First-principles data

| Compound | Symmetry | Method | Largest site-resolved magnetic moment [μ_B] | Volume magnetization μ$_{0M}$ [T] | abs((N_↑ − N_↓)/(N_↑ + N_↓)) at E$_{F}$ [%] |
|---|---|---|---|---|---|
| Cs$_{12}$Rb$_{3}$Au$_{4}$ | Im-3m, No. 229 | DFT-r2SCAN | 0.08 | 0.00 | 0.00 |